Simulation summary

According to r²SCAN+rVV10 on rescaled PBEsol geometries, the surface step with line direction [1-10] on the (110) plane of WSi2 (C11b structure, unreconstructed, one layer high, from the vicinal (1 1 -1) surface with terraces 7.8 Å wide, second lowest-energy edge termination in PBEsol at midway chemical potentials, whose least coordinated atom is Si with 5 neighbours, stoichiometric) (remark: such dipoles came out smaller than the few measured ones) has a step dipole per period along the edge (positive values lower the work function) of -0.299 D.
According to LDA on rescaled PBEsol geometries, the surface step with line direction [001] on the (110) plane of RuAl in Pm-3m (unreconstructed single-layer step, vicinal (320) surface, terrace width 10.5 Å, most stable edge termination in PBEsol at mid-range chemical potentials, lowest-coordinated atom 8-fold Al, excess of 0.5 Al atoms per period relative to bulk plus terraces) (remark: such dipoles came out smaller than the few measured ones) has a step dipole per period along the edge (positive values lower the work function) of 0.230 D.